Computed values

## monoclinic HfO2 (P21/c), Nb–vacancy defect pair (Nb_Hf–V_O), charge -2, spin 1/2, on the O site with 4 Hf at a mean 2.20 Å, about C1 symmetry, nucleus: Nb with 6 O at 2.08 to 2.36 Å, part of the defect and with the most spin
PBEsol on HSE06 geometries results
remark: transition-metal guests' couplings missed their lab check; much of the isotropic part may be the PAW potential's error; the PAW potential put a test molecule's isotropic part far off; the orbital term is left out, and may be large
isotropic part of the ⁹³Nb hyperfine tensor: -88.7 MHz

## monoclinic ZrO2 (P21/c), Nb on Zr's site, charge 0, spin 1/2, about C1 symmetry, nucleus: Nb with 7 O at 2.00 to 2.27 Å, part of the defect and with the most spin
DD-PBE0 on HSE06 geometries results
remark: transition-metal guests' couplings missed their lab check; much of the isotropic part may be the PAW potential's error; the PAW potential put a test molecule's isotropic part far off; the orbital term is left out, and may be large
isotropic part of the ⁹³Nb hyperfine tensor: -232 MHz

## GaN, Nb dopant on a Ga site (Nb_Ga), charge +1, spin 1/2, about C1 symmetry, nucleus: Nb with 4 N at 1.98 to 2.05 Å, part of the defect and with the most spin
PBEsol on HSE06 geometries results
remark: transition-metal guests' couplings missed their lab check; much of the isotropic part may be the PAW potential's error; the PAW potential put a test molecule's isotropic part far off; the orbital term is left out, and may be large
isotropic part of the ⁹³Nb hyperfine tensor: -91.0 MHz

## sapphire (Al2O3), Nb dopant on an Al site (Nb_Al), charge -1, spin 3/2, about C3 symmetry, nucleus: Nb with 6 O at 2.11 to 2.16 Å, part of the defect and with the most spin
PBEsol on HSE06 geometries results
remark: transition-metal guests' couplings missed their lab check; much of the isotropic part may be the PAW potential's error; the PAW potential put a test molecule's isotropic part far off; the orbital term is left out, and may be large
isotropic part of the ⁹³Nb hyperfine tensor: -149 MHz